DFT results

| crystal | symmetry | functional | calculated band gap [eV] |
|---|---|---|---|
| tetragonal FePd₃Cu₃Al | P4̄m2, no. 115 | optB86b-vdW | 0.00 |